DFT results

Formula & Symmetry & System & Method & Remark & Result \\
\hline
SnHfS2Se2 & - & two-dimensional structure & rev-vdW-DF2 & - & enthalpy of formation -0.9 eV atom⁻¹ \\
Cd3HgS3Se & Pm & +3% uniaxial strain along [001], other dimensions held & DFT (PBEsol) & doubtful: the gap is so narrow that the bands may be inverted & conduction-band effective mass 0.05 m_0 \\